With PBE+D3(BJ), we obtain for TiReSe4 (P-6m2) an atomic volume of 20.2 Å³/atom. Calculations on Lu2Ge2O5 (P-3m1) with rVV10 yield an atomic volume of 14.5 Å³/atom.